DFT results

With band alignment in G0W0 (on r2SCAN's bands), we obtain for an ordered Mg0.2Cd0.8S(210) slab [I-4] an ionisation energy of the most stable surface (G₀W₀) of 7.33 eV and an EA (G0W0) of 4.42 eV. Calculations on a BaCd2Cl6(10-11) slab [P-31m] with band alignment in G0W0 (on r2SCAN's bands) yield an ionisation energy of the most stable surface (G₀W₀) of 9.49 eV and a G0W0 electron affinity of the most stable surface of 2.92 eV. Calculations on a KGe2N3(110) slab [Cmc2_1] with band alignment in G0W0 (on r2SCAN's bands) yield an ionisation energy of the most stable surface (G₀W₀) of 4.76 eV and an EA (G0W0) of 1.09 eV. Calculations on a BaMg2Cl6(10-11) slab [P-31m] with band alignment in G0W0 (on r2SCAN's bands) (remark: about 0.4 eV less on a face of like energy) yield an ionisation energy of the most stable surface (G₀W₀) of 10.08 eV and a G0W0 electron affinity of the most stable surface of 1.40 eV.